Calculated properties

At the DFT (PBE) level, Tl2Cd2Cl3I3 (P-4m2) shows an electron band mass of 0.40 m₀.
According to DFT (PBE), Ga8P5As3 (Pm) has an electron band mass of 0.14 m₀.